Simulation summary

NdPt$_{2}$ (space group Fd$\bar{3}$m) by DFT (r2SCAN) -> interband ε$_{2}$ at 3 eV 15, interband ε$_{2}$ at 5 eV 8.1